r2SCAN run on tetragonal AlAuCa (space group P4/nmm) finished: lattice parameter a = 4.318 Å, cell length c = 7.109 Å